Simulation summary

At the HSE06@PBE level, GeO2Pb in P4/nmm, tetragonal shows a calculated VBM–CBM gap of 1.95 eV.